Formula  Symmetry  Method  Remark  Energy of formation [eV per atom]
Ba2TiCuN  P4/mmm  vdW-DF-cx  -  -0.39
orthorhombic zinc metagermanate  Pmma, no. 51  DFT-r2SCAN  doubtful: it includes the strain energy of another functional's geometry  -1.68
trigonal Co2ZnGe2  P-3m1, no. 164  DFT-r2SCAN  -  -0.02
orthorhombic IrAlO4  Cmmm, no. 65  SevenNet-l3i5 (machine-learned potential)  -  -1.62
orthorhombic RhCu2Al3  Cmmm, no. 65  DFT-PBEsol  -  -0.53
orthorhombic WMo3C4  Pmm2, no. 25  MACE-MPA-0 (machine-learned potential)  -  -0.09
La2NCl  R-3m  DFT-PBEsol  -  -1.73
tetragonal Pb2Hg2ZnS5  I-4m2, no. 119  DFT-r2SCAN  -  -0.43
monoclinic BaMg2Zn2  C2/m, no. 12  BEEF-vdW  -  -0.14
cubic SrYAl4  F-43m, no. 216  DFT (LDA)  -  -0.40
Co2PdSn4  R-3m  DFT-r2SCAN  -  -0.06
monoclinic TaNbMo10  C2/m, no. 12  DFT-PBEsol  -  -0.07